Simulation summary

- Sn2OFBr (Cmme), (110) surface, 10.3 Å film: HSE06 CBM depth below vacuum 2.8 eV
- tetragonal CuBaAs(100) slab (I4$_{1}$md), 4.4 Å film: PBEsol CBM depth below vacuum 1.5 eV
- cubic MgO$_{2}$(110) slab, 6.8 Å film: mBEEF CBM depth below vacuum 2.5 eV
- SnGeS3 (P21/c), sheet, 2 layers: r2SCAN CBM depth below vacuum 3.8 eV
- monoclinic ordered Cd$_{0.25}$Zn$_{0.75}$Te(010) slab (Cm), 6.5 Å film: HISS+SOC CBM depth below vacuum 3.4 eV
- monoclinic Sc$_{4}$GeO$_{8}$(100) slab (C2/m), 5.0 Å film: r2SCAN CBM depth below vacuum 3.1 eV
- trigonal IrScBaO$_{6}$(11-20) slab (P312), 10.6 Å film: HSE06 CBM depth below vacuum 4.4 eV
- CaAl2Se4, (100) film, about 7 Å thick (on the ordered crystal's own axes), with Te for the outermost Se: TASK CBM depth below vacuum 2.4 eV
- monoclinic TlMgCsTe$_{2}$(010) slab (C2/m), 4.7 Å film: HSE06 CBM depth below vacuum 1.5 eV
- HfSHBr, sheet: LDA (remark: doubtful) CBM depth below vacuum 4.5 eV
- In$_{4}$NP$_{3}$, (11-20)-cut slab, about 10 Å thick, with As for the outermost P: r2SCAN CBM depth below vacuum 4.4 eV
- monoclinic ordered TlBr$_{0.8}$I$_{0.2}$(100) slab (C2/m), 20.3 Å film: PBEsol CBM depth below vacuum 3.2 eV
- monoclinic GeSi$_{5}$(010) slab (P2/c), 10.9 Å film, hydrogen-capped: BLYP (remark: doubtful: the cell's symmetry or starting geometry may have kept it from a lower structure) CBM depth below vacuum 3.4 eV
- monoclinic Mg$_{6}$SSe$_{5}$(010) slab (C2/m), 17.2 Å film: SCAN CBM depth below vacuum 3.5 eV
- orthorhombic VMgO$_{3}$(110) slab (Cmcm), 14.0 Å film: HSE06 CBM depth below vacuum 2.2 eV
- monoclinic Na$_{2}$CN$_{2}$(010) slab (C2/m), 4.9 Å film: r²SCAN+rVV10 CBM depth below vacuum 1.3 eV
- tetragonal MoZrO$_{4}$(110) slab (I4$_{1}$/amd), 5.3 Å film: HSE06 CBM depth below vacuum 2.5 eV
- Sr2Sc2O5 (C2/m), (001) surface, 11.1 Å film: HISS CBM depth below vacuum 1.5 eV
- trigonal BiMgBaH(11-20) slab (P3m1), 9.6 Å film: PBEsol CBM depth below vacuum 2.8 eV
- ScPbIO6 (P312), (11-20) surface, 8.1 Å film: LDA CBM depth below vacuum 5.5 eV
- Sr4PbS5 (I4/m), (110) surface, 6.7 Å film: BLYP CBM depth below vacuum 1.1 eV
- monoclinic ordered Hg$_{0.5}$Zn$_{0.5}$S(010) slab (Cm), 9.8 Å film: HISS CBM depth below vacuum 4.1 eV
- rhombohedral CaSrNCl(11-20) slab (R3m), 11.2 Å film: PBEsol CBM depth below vacuum 1.6 eV
- monoclinic Pb$_{6}$Se$_{5}$Te(010) slab (C2/m), 19.6 Å film: HSE06 CBM depth below vacuum 4.0 eV